According to r²SCAN, CuSc5Se8 (#216) has a distance to the next valence band of 0.00 eV.

At the r²SCAN level, Ca2MgPd3Sn4 (#115) shows an elastic constant (C11) of 89.5 GPa, an elastic constant (C12) of 51.6 GPa, an elastic constant (C13) of 71.3 GPa, an elastic constant (C33) of 107 GPa, an elastic constant (C44) of 19.1 GPa and an elastic constant (C66) of 24.4 GPa.

At the r²SCAN level, Sc5Zr (#38) shows a shear modulus of 36.2 GPa, a Young's modulus of 90.9 GPa, a Poisson ratio of 0.25, a density of 3.57 g/cm³, a hydrostatic bulk modulus of 61.5 GPa and a universal anisotropy index of 0.04.

According to r2SCAN+U, Cr3Li4O16V3W2 (#1) has a mean Bader basin volume (Li) of 3.0 Å³, a mean Bader basin volume (Cr) of 7.7 Å³, a mean Bader basin volume (V) of 7.9 Å³, a mean Bader basin volume (W) of 9.9 Å³ and a mean Bader basin volume (O) of 12.9 Å³.

At the r2SCAN + spin-orbit coupling level, C6H4CdN2O4S3 (#19) shows a valence spin splitting of 0.00 meV and a conduction spin splitting of 1 meV.

According to r²SCAN, Hf2TiIn (I4/mmm) has a nearest neighbours (Hf–Hf) of 3.01 Å and a nearest neighbours (Ti–In) of 3.01 Å.

At the r²SCAN level, La14MgY (#38) shows a site moments (Y) of -0.06 μB.

At the r²SCAN level, InRh2Si (#59) shows an interband ε2 (3 eV) of 9.8 and an interband ε2 (5 eV) of 9.2.